Simulation summary

LAK on r²SCAN geometries run on amorphous oxide of Ga and Zn in the atomic ratio 1:5, Zn atom (bonded to 4 O; 2.48 Å from the defect) at interstitial H (charge +1; as a hydroxyl; nearest metals Zn at 2.4 Å, Zn at 2.4 Å, Zn at 2.5 Å, Zn at 2.5 Å and Zn at 2.7 Å) (remark: such values missed their lab check; a learned potential made the glass) finished: ⁶⁷Zn quadrupolar coupling constant C_Q = 20.1 MHz
LAK on r²SCAN geometries run on amorphous In-Zn oxide (In:Zn = 1:3), Zn atom (bonded to 4 O at 1.91 to 2.07 Å), defect-free, quenched sample 5 (remark: such values missed their lab check; a learned potential made the glass; the sign means little, as η is near 1) finished: ⁶⁷Zn quadrupolar coupling constant C_Q = 13.2 MHz
LAK on r²SCAN geometries run on amorphous oxide of In and Zn in the atomic ratio 1:5, Zn atom (bonded to 4 O at 1.94 to 2.03 Å) (the 3rd highest in coupling of 3 such), defect-free, quenched sample 6 (remark: such values missed their lab check; a learned potential made the glass) finished: ⁶⁷Zn quadrupolar coupling constant C_Q = 12.7 MHz